Relaxed structures from a DFT study of SiH3SiH2SiH2 adsorbed on Si-terminated NbSi2(10-12) precovered with 3.9 N(CH3)2 per nm²

They can include metastable forms and reference structures, such as a clean host or a free molecule. Learned potentials proposed many of the starting structures, and made any amorphous part.

A slab (C12H43N6Nb27Si63), relaxed in rev-vdW-DF2 with the first 45 atoms held:
151
Lattice="14.3393 0 0 -4.658 10.7008 0 0 0 25" pbc="T T F"
Si 10.837 1.617 6
Si 6.56 2.243 6.037
Si -0.275 5.184 6
Si 9.787 5.81 6.037
Si 2.952 8.751 6
Si -1.325 9.377 6.037
Si 13.782 0.504 6.487
Si 2.67 4.071 6.487
Si 5.897 7.638 6.487
Nb 8.364 0.541 6.881
Si 4.105 1.081 6.863
Nb 11.592 4.108 6.881
Si 7.332 4.648 6.863
Nb 0.479 7.674 6.881
Si 10.559 8.215 6.863
Nb 0.284 2.986 7.313
Nb 3.511 6.553 7.313
Nb 6.738 10.12 7.313
Nb 1.702 0.082 7.744
Nb 4.929 3.648 7.744
Nb 8.156 7.215 7.744
Si 9.119 3.031 7.763
Si -1.993 6.598 7.763
Si 1.234 10.165 7.763
Si 12.238 1.901 8.138
Si 1.126 5.468 8.138
Si 4.353 9.035 8.138
Si 6.803 2.023 8.588
Si 2.526 2.649 8.626
Si 10.03 5.59 8.588
Si 5.753 6.216 8.626
Si -1.082 9.157 8.588
Si 8.981 9.783 8.626
Si 9.748 0.911 9.076
Si -1.364 4.478 9.076
Si 1.863 8.045 9.076
Nb 4.331 0.947 9.47
Si 0.071 1.487 9.451
Nb 7.558 4.514 9.47
Si 3.298 5.054 9.451
Nb 10.785 8.081 9.47
Si 6.525 8.621 9.451
Nb 10.589 3.393 9.901
Nb -0.523 6.96 9.901
Nb 2.704 10.526 9.901
Nb 12.008 0.496 10.291
Si 5.077 3.452 10.314
Nb 0.89 4.062 10.295
Si 8.326 7.003 10.334
Nb 4.123 7.63 10.31
Si -2.81 10.583 10.308
Si 8.205 2.301 10.705
Si 11.446 5.854 10.719
Si 0.326 9.431 10.703
Si 12.833 3.074 11.175
Si 5.949 6.012 11.214
Si 1.733 6.627 11.171
Si 4.952 10.184 11.174
Si 2.704 2.465 11.313
Si 9.19 9.561 11.259
Si 8.938 4.907 11.657
Si -2.191 8.479 11.739
Si 5.742 1.322 11.759
Nb 0.282 1.41 12.031
Nb 3.55 4.956 11.995
Nb 6.774 8.506 12.012
Si 2.521 8.988 12.138
Si 10.474 1.819 12.19
Si -0.666 5.432 12.197
Nb 3.328 0.21 12.374
Nb 6.584 3.786 12.363
Nb 9.732 7.306 12.577
Nb 0.105 7.946 12.829
Si 12.248 0.269 12.89
Nb 8.008 0.76 12.886
Si 1.145 3.864 12.893
Nb 11.174 4.421 12.882
Si 4.34 7.47 12.938
Si 7.344 6.175 13.181
Si -3.719 9.911 13.21
Si 4.224 2.726 13.29
Si 8.869 3.167 13.428
Si -2.212 6.81 13.494
Si 0.945 10.321 13.544
Si 12.866 2.639 13.821
Si 1.904 6.124 13.806
Si 5.193 9.781 13.788
H 11.002 4.552 14.744
N 6.818 0.116 14.837
N -1.165 7.478 14.824
Si 9.401 8.697 14.816
Si 9.955 5.937 14.858
N 4.085 2.668 15.038
H -1.918 9.455 15.04
H 2.754 1.044 15.106
H 6.537 2.179 15.139
H 2.449 8.738 15.062
H 8.132 9.419 15.131
H 0.451 1.098 15.245
H -0.536 5.492 15.19
H 5.016 4.541 15.256
H 1.338 3.723 15.418
N 13.154 2.393 15.535
N 2.25 5.62 15.488
H 5.866 7.483 15.503
N 5.63 9.574 15.482
C -1.479 8.656 15.648
H 10.267 0.966 15.729
C 6.807 1.292 15.711
C -0.718 6.423 15.743
C 2.437 9.642 15.681
C 3.456 1.581 15.767
C 4.722 3.679 15.873
H 10.927 6.434 15.903
H 3.537 7.223 15.886
H 7.817 1.439 16.128
C -0.177 1.488 16.057
C 1.617 4.498 16.148
H 10.111 8.635 16.137
H -0.543 9.034 16.093
H 4.178 0.841 16.161
H 11.623 3.675 16.219
H 0.206 6.749 16.238
C 5.923 8.344 16.185
H 3.409 9.751 16.181
C 10.475 0.051 16.307
H 6.984 5.521 16.347
H 5.622 3.308 16.388
C 2.878 6.531 16.423
H 1.645 9.536 16.447
Si 8.421 5.141 16.494
H -1.493 6.231 16.507
H -2.178 8.389 16.459
H 13.704 0.626 16.579
H 6.109 1.15 16.556
H 2.879 1.967 16.626
C 12.415 3.029 16.613
H 8.477 3.644 16.601
H 6.938 8.364 16.626
H 11.518 0.105 16.675
H 4.041 4.025 16.66
H 0.702 4.775 16.707
H 0.471 2.01 16.787
H 2.295 4.052 16.892
H 2.153 7.126 17.019
H 5.21 8.178 17.019
H 3.501 5.971 17.145
H 9.811 0.039 17.197
H -1.252 3.642 17.245
H 11.951 2.27 17.271
H 8.885 5.683 17.817

A slab (C12H43N6Nb27Si63), relaxed in rev-vdW-DF2 with the first 45 atoms held:
151
Lattice="14.3393 0 0 -4.658 10.7008 0 0 0 25" pbc="T T F"
Si 10.837 1.617 6
Si 6.56 2.243 6.037
Si -0.275 5.184 6
Si 9.787 5.81 6.037
Si 2.952 8.751 6
Si -1.325 9.377 6.037
Si 13.782 0.504 6.487
Si 2.67 4.071 6.487
Si 5.897 7.638 6.487
Nb 8.364 0.541 6.881
Si 4.105 1.081 6.863
Nb 11.592 4.108 6.881
Si 7.332 4.648 6.863
Nb 0.479 7.674 6.881
Si 10.559 8.215 6.863
Nb 0.284 2.986 7.313
Nb 3.511 6.553 7.313
Nb 6.738 10.12 7.313
Nb 1.702 0.082 7.744
Nb 4.929 3.648 7.744
Nb 8.156 7.215 7.744
Si 9.119 3.031 7.763
Si -1.993 6.598 7.763
Si 1.234 10.165 7.763
Si 12.238 1.901 8.138
Si 1.126 5.468 8.138
Si 4.353 9.035 8.138
Si 6.803 2.023 8.588
Si 2.526 2.649 8.626
Si 10.03 5.59 8.588
Si 5.753 6.216 8.626
Si -1.082 9.157 8.588
Si 8.981 9.783 8.626
Si 9.748 0.911 9.076
Si -1.364 4.478 9.076
Si 1.863 8.045 9.076
Nb 4.331 0.947 9.47
Si 0.071 1.487 9.451
Nb 7.558 4.514 9.47
Si 3.298 5.054 9.451
Nb 10.785 8.081 9.47
Si 6.525 8.621 9.451
Nb 10.589 3.393 9.901
Nb -0.523 6.96 9.901
Nb 2.704 10.526 9.901
Nb 12.006 0.495 10.305
Si 5.075 3.432 10.299
Nb 4.122 7.63 10.299
Si -2.808 10.553 10.323
Nb 0.877 4.102 10.354
Si 8.313 7.031 10.36
Si 8.229 2.283 10.716
Si 11.376 5.852 10.718
Si 0.327 9.411 10.713
Si 2.685 2.42 11.139
Si 12.856 3.057 11.204
Si 1.772 6.702 11.157
Si 9.179 9.545 11.245
Si 4.943 10.197 11.198
Si 5.969 6.025 11.272
Si 5.795 1.308 11.657
Si -2.155 8.406 11.713
Si 8.96 4.899 11.771
Nb 0.325 1.405 12.039
Nb 3.568 4.925 11.988
Si -0.894 5.403 12.013
Nb 6.754 8.534 11.996
Si 10.396 1.837 12.166
Si 2.582 8.965 12.214
Nb 3.349 0.224 12.413
Nb 6.554 3.77 12.36
Nb 9.833 7.345 12.533
Si 12.229 0.243 12.916
Nb 7.981 0.784 12.867
Nb 11.201 4.311 12.877
Si 4.394 7.3 12.896
Si 4.197 2.685 13.003
Si 1.212 5.366 13.027
Nb 0.066 7.978 12.95
Si -3.721 9.942 13.204
Si 7.412 6.333 13.32
Si 0.998 10.354 13.443
Si 8.803 3.175 13.534
Si 1.636 3.103 13.634
Si 12.893 2.467 13.832
Si -2.176 6.532 13.887
Si 4.84 9.459 13.866
H 3.281 0.425 14.281
H 9.343 7.363 14.342
Si -1.422 9.441 14.58
H 0.911 7.626 14.665
H 5.788 4.517 14.848
Si -3.596 8.305 14.845
N 6.519 0.359 14.865
H 5.746 2.334 14.908
N 9.928 3.676 14.887
N 7.023 6.203 15.034
H 10.397 1.618 15.057
H 9.417 5.676 15.248
N 2.07 3.127 15.344
H 2.882 5.074 15.299
Si -0.365 6.826 15.344
H 2.42 9.089 15.359
H 13.293 0.085 15.477
N 13.218 2.193 15.549
H 4.088 7.088 15.47
H 1.571 1.108 15.622
C 6.062 1.544 15.599
C 6.402 5.029 15.611
H 7.591 8.164 15.555
N 4.996 8.988 15.582
C 10.15 2.467 15.704
C 9.759 4.805 15.803
H 0.374 5.604 15.786
C 2.155 10.022 15.862
H -1.437 4.218 16.002
C 2.808 4.206 15.971
H 7.122 4.294 16.018
C 7.515 7.165 16.006
H -1.035 9.837 15.987
H 6.119 10.691 16.027
C 2.108 1.917 16.134
C 13.304 0.906 16.21
H 6.893 1.935 16.212
H 3.835 3.882 16.23
C 4.363 7.848 16.217
H 10.163 8.467 16.215
H 5.222 1.288 16.271
H 3.148 1.583 16.312
H 9.233 2.22 16.273
H 10.726 5.041 16.279
H 10.964 2.636 16.417
H 5.718 5.316 16.43
H 8.5 6.897 16.428
C -1.073 3.301 16.486
H 1.266 9.84 16.494
C 5.561 9.908 16.546
H 2.987 10.345 16.502
H 9.035 4.564 16.604
H -0.672 7.604 16.588
H -0.122 0.808 16.82
H -0.044 3.493 16.84
H 3.447 8.125 16.777
H 12.45 0.769 16.902
H 2.311 4.531 16.906
H 6.825 7.224 16.859
H 5.034 7.383 16.957
H 1.645 2.079 17.126
H 6.267 9.385 17.218
H 4.802 10.393 17.196
H 12.64 3.099 17.378

A slab (C12H43N6Nb27Si63), relaxed in rev-vdW-DF2 with the first 45 atoms held:
151
Lattice="14.3393 0 0 -4.658 10.7008 0 0 0 25" pbc="T T F"
Si 10.837 1.617 6
Si 6.56 2.243 6.037
Si -0.275 5.184 6
Si 9.787 5.81 6.037
Si 2.952 8.751 6
Si -1.325 9.377 6.037
Si 13.782 0.504 6.487
Si 2.67 4.071 6.487
Si 5.897 7.638 6.487
Nb 8.364 0.541 6.881
Si 4.105 1.081 6.863
Nb 11.592 4.108 6.881
Si 7.332 4.648 6.863
Nb 0.479 7.674 6.881
Si 10.559 8.215 6.863
Nb 0.284 2.986 7.313
Nb 3.511 6.553 7.313
Nb 6.738 10.12 7.313
Nb 1.702 0.082 7.744
Nb 4.929 3.648 7.744
Nb 8.156 7.215 7.744
Si 9.119 3.031 7.763
Si -1.993 6.598 7.763
Si 1.234 10.165 7.763
Si 12.238 1.901 8.138
Si 1.126 5.468 8.138
Si 4.353 9.035 8.138
Si 6.803 2.023 8.588
Si 2.526 2.649 8.626
Si 10.03 5.59 8.588
Si 5.753 6.216 8.626
Si -1.082 9.157 8.588
Si 8.981 9.783 8.626
Si 9.748 0.911 9.076
Si -1.364 4.478 9.076
Si 1.863 8.045 9.076
Nb 4.331 0.947 9.47
Si 0.071 1.487 9.451
Nb 7.558 4.514 9.47
Si 3.298 5.054 9.451
Nb 10.785 8.081 9.47
Si 6.525 8.621 9.451
Nb 10.589 3.393 9.901
Nb -0.523 6.96 9.901
Nb 2.704 10.526 9.901
Nb 12.013 0.501 10.297
Si 5.066 3.452 10.334
Nb 0.89 4.049 10.272
Si 8.317 7.003 10.332
Nb 4.128 7.644 10.291
Si -2.811 10.568 10.32
Si 8.2 2.314 10.705
Si 11.451 5.845 10.694
Si 0.332 9.417 10.719
Si 12.853 3.084 11.199
Si 5.938 5.998 11.203
Si 1.731 6.622 11.18
Si 9.187 9.533 11.249
Si 4.949 10.204 11.159
Si 2.696 2.429 11.262
Si 8.891 4.891 11.661
Si 5.697 1.348 11.769
Si -2.158 8.445 11.759
Nb 0.269 1.385 12.042
Nb 3.529 4.951 12.005
Nb 6.754 8.515 12.033
Si -0.639 5.415 12.113
Si 10.46 1.841 12.223
Si 2.545 9.024 12.156
Nb 3.333 0.172 12.395
Nb 6.552 3.8 12.407
Nb 9.791 7.267 12.51
Nb 11.153 4.415 12.833
Si 12.246 0.239 12.874
Nb 7.988 0.841 12.862
Si 1.188 3.892 12.861
Si 4.421 7.594 12.873
Nb 0.161 7.91 12.886
Si 7.319 6.219 13.187
Si -3.728 9.846 13.203
Si 3.91 2.775 13.382
Si 8.876 3.245 13.521
Si -2.174 6.713 13.486
Si 0.977 10.326 13.517
Si 12.79 2.512 13.808
Si 5.282 10.052 13.799
Si 2.404 6.697 13.929
H 12.256 4.058 14.279
N 6.716 0.35 14.82
Si 9.735 5.812 14.796
N -1.07 7.217 14.841
H 4.893 5.595 14.886
Si 9.576 8.455 14.872
H 3.809 0.366 14.984
N 3.245 2.402 14.992
H 5.998 2.355 14.967
H -0.332 5.221 14.972
H -0.052 0.609 15.296
H 8.23 8.951 15.269
H -1.85 9.14 15.253
H 2.751 9.085 15.25
H 2.401 4.307 15.394
H 2.123 0.669 15.498
C 3.155 1.063 15.54
N 12.963 2.226 15.535
N 5.597 9.941 15.521
C 6.401 1.56 15.606
H 1.293 2.941 15.623
C -0.628 6.049 15.631
N 3.08 6.459 15.562
H 6.1 7.908 15.609
C 2.344 3.27 15.737
H 9.928 1.313 15.751
C 4.341 5.771 15.82
H 10.834 5.929 15.849
C -1.348 8.32 15.774
C 2.428 9.99 15.778
C 13.749 1.14 16.09
H 7.327 1.937 16.07
H 6.883 4.552 16.122
H 10.397 8.568 16.117
H 11.713 3.807 16.182
H 0.231 6.325 16.247
H -0.396 8.694 16.188
C 10.196 0.428 16.349
H 4.19 4.79 16.305
H -1.445 5.723 16.294
C 5.899 8.752 16.282
H 5.673 1.333 16.405
H 1.561 9.75 16.422
H 3.243 10.335 16.423
Si 8.187 5.184 16.48
H 4.969 6.366 16.5
H 13.118 0.402 16.621
H 3.475 1.041 16.603
C 12.409 3.062 16.588
H 1.607 7.518 16.64
H -1.987 7.977 16.607
H 11.173 0.607 16.825
H 0.148 1.524 16.819
H 2.592 3.235 16.817
C 2.457 6.85 16.813
H 5.053 8.484 16.948
H 6.787 8.898 16.925
H -1.126 3.586 17.142
H 9.461 0.328 17.175
H 11.857 2.451 17.324
H 8.942 4.187 17.319
H 2.112 5.974 17.401
H 7.882 6.354 17.373
H 3.185 7.393 17.445

A slab (C12H43N6Nb27Si63), relaxed in rev-vdW-DF2 with the first 45 atoms held:
151
Lattice="14.3393 0 0 -4.658 10.7008 0 0 0 25" pbc="T T F"
Si 10.837 1.617 6
Si 6.56 2.243 6.037
Si -0.275 5.184 6
Si 9.787 5.81 6.037
Si 2.952 8.751 6
Si -1.325 9.377 6.037
Si 13.782 0.504 6.487
Si 2.67 4.071 6.487
Si 5.897 7.638 6.487
Nb 8.364 0.541 6.881
Si 4.105 1.081 6.863
Nb 11.592 4.108 6.881
Si 7.332 4.648 6.863
Nb 0.479 7.674 6.881
Si 10.559 8.215 6.863
Nb 0.284 2.986 7.313
Nb 3.511 6.553 7.313
Nb 6.738 10.12 7.313
Nb 1.702 0.082 7.744
Nb 4.929 3.648 7.744
Nb 8.156 7.215 7.744
Si 9.119 3.031 7.763
Si -1.993 6.598 7.763
Si 1.234 10.165 7.763
Si 12.238 1.901 8.138
Si 1.126 5.468 8.138
Si 4.353 9.035 8.138
Si 6.803 2.023 8.588
Si 2.526 2.649 8.626
Si 10.03 5.59 8.588
Si 5.753 6.216 8.626
Si -1.082 9.157 8.588
Si 8.981 9.783 8.626
Si 9.748 0.911 9.076
Si -1.364 4.478 9.076
Si 1.863 8.045 9.076
Nb 4.331 0.947 9.47
Si 0.071 1.487 9.451
Nb 7.558 4.514 9.47
Si 3.298 5.054 9.451
Nb 10.785 8.081 9.47
Si 6.525 8.621 9.451
Nb 10.589 3.393 9.901
Nb -0.523 6.96 9.901
Nb 2.704 10.526 9.901
Nb 12.013 0.5 10.293
Si 5.066 3.453 10.331
Nb 0.886 4.054 10.28
Si 8.33 7.008 10.34
Nb 4.129 7.642 10.287
Si -2.81 10.572 10.319
Si 8.195 2.313 10.7
Si 11.452 5.85 10.716
Si 0.33 9.418 10.716
Si 12.844 3.081 11.178
Si 5.94 6.004 11.21
Si 1.729 6.623 11.181
Si 4.952 10.198 11.154
Si 2.7 2.434 11.261
Si 9.196 9.546 11.266
Si 8.915 4.898 11.655
Si 5.696 1.349 11.777
Si -2.168 8.454 11.757
Nb 0.273 1.397 12.031
Nb 3.529 4.954 12.004
Nb 6.764 8.521 12.03
Si 2.548 9.013 12.149
Si 10.463 1.824 12.196
Si -0.638 5.413 12.159
Nb 3.339 0.177 12.394
Nb 6.556 3.795 12.402
Nb 9.761 7.279 12.575
Si 12.266 0.291 12.882
Nb 7.99 0.821 12.854
Si 1.195 3.874 12.869
Nb 11.158 4.404 12.872
Si 4.435 7.593 12.869
Nb 0.16 7.92 12.885
Si 7.343 6.202 13.184
Si -3.687 9.894 13.208
Si 3.947 2.782 13.364
Si 8.864 3.198 13.454
Si -2.172 6.738 13.482
Si 0.988 10.317 13.521
Si 12.818 2.611 13.842
Si 5.339 10.09 13.796
Si 2.414 6.709 13.926
H 11.228 4.569 14.712
N 6.741 0.34 14.816
Si 9.923 5.829 14.824
N -1.073 7.248 14.837
Si 9.49 8.63 14.819
H 4.903 5.591 14.878
H 3.854 0.368 14.984
H 6.028 2.347 14.973
N 3.303 2.408 14.98
H -0.414 5.226 14.991
H 8.213 9.343 15.116
H 2.792 9.08 15.239
H -1.895 9.16 15.221
H 0.08 0.746 15.289
H 2.506 4.33 15.385
H 2.176 0.682 15.509
C 3.208 1.074 15.539
N 5.67 9.985 15.517
C 6.44 1.552 15.605
N 13.063 2.334 15.563
H 1.363 2.997 15.605
C -0.638 6.085 15.638
N 3.105 6.487 15.558
H 6.211 7.962 15.607
H 9.992 1.359 15.726
C 2.422 3.295 15.725
C 4.378 5.818 15.816
C -1.391 8.351 15.759
C 2.478 9.986 15.77
H 10.839 6.298 15.945
C -0.461 1.256 16.095
H 7.373 1.925 16.056
H 7.028 4.529 16.133
H 10.205 8.597 16.137
H 0.259 6.339 16.208
H -0.456 8.743 16.195
C 10.272 0.482 16.332
H 11.798 3.87 16.28
H -1.438 5.811 16.345
C 6.003 8.806 16.279
H 5.725 1.323 16.416
H 4.241 4.864 16.357
H 5.022 6.449 16.446
H 1.628 9.747 16.436
H 3.31 10.337 16.391
Si 8.383 5.06 16.467
H 13.261 0.5 16.616
H 3.537 1.059 16.599
C 12.517 3.131 16.649
H 1.622 7.529 16.639
H -2.048 8.002 16.574
H 11.256 0.675 16.79
H 0.271 1.641 16.828
H 2.666 3.248 16.805
C 2.485 6.877 16.81
H 6.897 8.971 16.91
H 5.171 8.524 16.958
H 9.547 0.388 17.166
H -1.015 3.658 17.195
H 9.098 3.982 17.238
H 11.999 2.488 17.383
H 2.159 6 17.406
H 8.182 6.21 17.416
H 3.208 7.437 17.433

A slab (C12H43N6Nb27Si63), relaxed in rev-vdW-DF2 with the first 45 atoms held:
151
Lattice="14.3393 0 0 -4.658 10.7008 0 0 0 25" pbc="T T F"
Si 10.837 1.617 6
Si 6.56 2.243 6.037
Si -0.275 5.184 6
Si 9.787 5.81 6.037
Si 2.952 8.751 6
Si -1.325 9.377 6.037
Si 13.782 0.504 6.487
Si 2.67 4.071 6.487
Si 5.897 7.638 6.487
Nb 8.364 0.541 6.881
Si 4.105 1.081 6.863
Nb 11.592 4.108 6.881
Si 7.332 4.648 6.863
Nb 0.479 7.674 6.881
Si 10.559 8.215 6.863
Nb 0.284 2.986 7.313
Nb 3.511 6.553 7.313
Nb 6.738 10.12 7.313
Nb 1.702 0.082 7.744
Nb 4.929 3.648 7.744
Nb 8.156 7.215 7.744
Si 9.119 3.031 7.763
Si -1.993 6.598 7.763
Si 1.234 10.165 7.763
Si 12.238 1.901 8.138
Si 1.126 5.468 8.138
Si 4.353 9.035 8.138
Si 6.803 2.023 8.588
Si 2.526 2.649 8.626
Si 10.03 5.59 8.588
Si 5.753 6.216 8.626
Si -1.082 9.157 8.588
Si 8.981 9.783 8.626
Si 9.748 0.911 9.076
Si -1.364 4.478 9.076
Si 1.863 8.045 9.076
Nb 4.331 0.947 9.47
Si 0.071 1.487 9.451
Nb 7.558 4.514 9.47
Si 3.298 5.054 9.451
Nb 10.785 8.081 9.47
Si 6.525 8.621 9.451
Nb 10.589 3.393 9.901
Nb -0.523 6.96 9.901
Nb 2.704 10.526 9.901
Nb 11.998 0.503 10.294
Si 5.082 3.433 10.326
Nb 0.891 4.046 10.275
Si 8.311 7.022 10.315
Nb 4.111 7.635 10.312
Si -2.796 10.559 10.314
Si 8.217 2.279 10.708
Si 11.439 5.854 10.708
Si 0.325 9.424 10.73
Si 12.829 3.047 11.15
Si 5.968 5.987 11.205
Si 1.714 6.597 11.179
Si 9.145 9.557 11.192
Si 4.97 10.271 11.166
Si 2.705 2.421 11.324
Si 8.976 4.908 11.729
Si -2.135 8.415 11.73
Si 5.675 1.338 11.752
Nb 0.289 1.382 12.001
Nb 3.524 4.942 12.01
Nb 6.746 8.541 11.999
Si -0.698 5.379 12.08
Si 10.448 1.86 12.186
Si 2.622 8.955 12.211
Nb 3.332 0.161 12.441
Nb 6.564 3.776 12.396
Nb 9.815 7.345 12.425
Si 12.289 0.303 12.903
Nb 7.943 0.861 12.876
Si 1.149 3.857 12.872
Nb 11.259 4.389 12.862
Si 4.481 7.247 12.868
Nb 0.145 7.942 12.94
Si 7.417 6.33 13.238
Si -3.718 9.888 13.163
Si 4.215 2.779 13.333
Si 8.878 3.241 13.498
Si 4.825 9.495 13.512
Si 1.07 10.333 13.503
Si -2.184 6.746 13.669
Si -1.141 2.791 13.775
Si 2.214 6.491 13.805
H 0.582 6.48 14.068
H 9.262 7.294 14.224
H 3.416 0.649 14.273
H 6.014 4.203 14.684
N 10.004 3.793 14.848
Si 10.621 8.178 14.801
N 7.05 6.035 14.934
H 10.56 1.76 14.995
Si -2.044 10.062 14.959
N 4.04 2.795 15.107
H 4.651 6.244 15.246
N 4.574 10.055 15.169
H 2.257 3.902 15.296
H 9.402 5.768 15.286
H 2.63 9.203 15.293
C 6.673 4.727 15.419
H 13.689 0.455 15.508
H 5.936 1.961 15.507
N -0.895 2.546 15.499
N 2.567 6.312 15.513
H 7.456 8.012 15.494
Si -0.397 8.55 15.521
H 6.608 10.539 15.519
H 2.039 2.154 15.563
C 10.305 2.597 15.651
C 2.732 3 15.712
H 7.516 4.056 15.661
H -1.05 4.621 15.816
C 9.852 4.912 15.787
C 3.387 9.66 15.939
H 1.91 0.166 16.009
C 4.933 2.027 15.955
C 3.899 6.148 16.04
C 7.228 7.043 15.961
H 4.588 0.982 16.128
C 5.7 10.271 16.076
C 13.635 1.3 16.209
H 10.845 5.196 16.173
H 0.573 6.192 16.201
H 9.981 8.276 16.154
H 9.42 2.326 16.261
H 11.15 2.791 16.323
H 6.054 4.807 16.327
C -0.841 3.697 16.379
H -1.064 7.553 16.442
H 0.622 9.199 16.441
H 2.937 10.533 16.441
H 4.017 5.157 16.514
H 9.22 4.625 16.648
C 1.594 6.241 16.587
H 6.306 7.159 16.56
H 5.903 9.346 16.643
H 8.048 6.8 16.664
H 3.669 8.927 16.716
H 10.127 0.359 16.808
H 0.231 1.313 16.799
H 2.855 3.143 16.802
H 4.103 6.912 16.816
H 12.803 1.116 16.922
H 5.011 2.508 16.95
H 0.155 3.785 16.85
H 12.759 3.622 17.205
H 1.769 5.336 17.2
H 1.675 7.116 17.26

A slab (C12H36N6Nb27Si60), relaxed in rev-vdW-DF2 with the first 45 atoms held:
141
Lattice="14.3393 0 0 -4.658 10.7008 0 0 0 25" pbc="T T F"
Si 10.837 1.617 6
Si 6.56 2.243 6.037
Si -0.275 5.184 6
Si 9.787 5.81 6.037
Si 2.952 8.751 6
Si -1.325 9.377 6.037
Si 13.782 0.504 6.487
Si 2.67 4.071 6.487
Si 5.897 7.638 6.487
Nb 8.364 0.541 6.881
Si 4.105 1.081 6.863
Nb 11.592 4.108 6.881
Si 7.332 4.648 6.863
Nb 0.479 7.674 6.881
Si 10.559 8.215 6.863
Nb 0.284 2.986 7.313
Nb 3.511 6.553 7.313
Nb 6.738 10.12 7.313
Nb 1.702 0.082 7.744
Nb 4.929 3.648 7.744
Nb 8.156 7.215 7.744
Si 9.119 3.031 7.763
Si -1.993 6.598 7.763
Si 1.234 10.165 7.763
Si 12.238 1.901 8.138
Si 1.126 5.468 8.138
Si 4.353 9.035 8.138
Si 6.803 2.023 8.588
Si 2.526 2.649 8.626
Si 10.03 5.59 8.588
Si 5.753 6.216 8.626
Si -1.082 9.157 8.588
Si 8.981 9.783 8.626
Si 9.748 0.911 9.076
Si -1.364 4.478 9.076
Si 1.863 8.045 9.076
Nb 4.331 0.947 9.47
Si 0.071 1.487 9.451
Nb 7.558 4.514 9.47
Si 3.298 5.054 9.451
Nb 10.785 8.081 9.47
Si 6.525 8.621 9.451
Nb 10.589 3.393 9.901
Nb -0.523 6.96 9.901
Nb 2.704 10.526 9.901
Nb 11.998 0.5 10.295
Si 5.088 3.459 10.319
Nb 0.894 4.072 10.301
Si 8.305 6.986 10.312
Nb 4.12 7.625 10.313
Si -2.808 10.56 10.306
Si 8.214 2.299 10.713
Si 11.45 5.863 10.705
Si 0.337 9.422 10.713
Si 12.843 3.061 11.17
Si 1.72 6.637 11.192
Si 9.157 9.57 11.21
Si 4.953 10.192 11.179
Si 2.703 2.475 11.319
Si 5.954 6.018 11.27
Si 5.746 1.327 11.748
Si 8.947 4.897 11.704
Si -2.157 8.459 11.715
Nb 0.304 1.39 12.039
Nb 3.549 4.969 11.996
Nb 6.781 8.506 12.011
Si 10.443 1.841 12.214
Si -0.696 5.455 12.218
Si 2.508 9.003 12.159
Nb 3.321 0.217 12.359
Nb 6.597 3.779 12.369
Nb 9.776 7.355 12.403
Nb 11.203 4.396 12.802
Si 12.264 0.26 12.9
Nb 8.009 0.79 12.885
Si 1.126 3.867 12.906
Si 4.332 7.462 12.936
Nb 0.09 7.957 12.867
Si -3.754 9.802 13.138
Si 7.45 6.192 13.194
Si 4.22 2.733 13.292
Si -2.321 6.79 13.549
Si 8.92 3.26 13.563
Si 0.921 10.357 13.559
Si 12.899 2.639 13.788
Si 1.851 6.101 13.822
Si 5.173 9.772 13.771
N 6.8 0.178 14.842
N -1.258 7.548 14.835
H -2.028 9.525 14.949
N 4.058 2.735 15.041
H 2.677 1.155 15.145
H 6.492 2.24 15.13
H 2.447 8.803 15.084
H 5.023 4.596 15.223
H 0.304 0.934 15.329
H -0.604 5.587 15.284
H 6.074 7.491 15.409
N 13.14 2.392 15.506
H 1.108 3.884 15.545
N 2.201 5.688 15.526
N 5.6 9.543 15.461
C -1.716 8.711 15.612
C 6.759 1.358 15.711
C 2.403 9.708 15.699
H 9.976 0.904 15.796
C 3.407 1.673 15.789
C -0.845 6.522 15.805
H 3.584 7.243 15.85
C 4.696 3.759 15.858
H 11.674 3.825 15.976
C 6.281 8.387 16.011
H 7.383 8.527 16.036
C -0.276 1.451 16.107
H 7.759 1.52 16.147
H 4.112 0.912 16.175
C 1.539 4.618 16.244
H -0.88 9.076 16.234
H 3.358 9.821 16.23
C 10.447 0.03 16.274
H -2.564 8.44 16.27
H 11.522 0.257 16.4
H 5.578 3.386 16.407
C 2.89 6.605 16.415
H 0.041 6.876 16.353
H 1.585 9.594 16.436
H 6.046 1.213 16.542
C 12.361 3.131 16.485
H -1.66 6.322 16.526
H 4.001 4.143 16.614
H 13.532 0.683 16.704
H 2.861 2.085 16.654
H 0.428 1.966 16.79
H 2.245 4.093 16.909
H 0.724 4.98 16.901
H 2.199 7.257 16.99
H 5.938 8.199 17.047
H 11.758 2.449 17.114
H -1.321 3.712 17.161
H 3.486 6.042 17.156
H 5.353 10.598 17.285
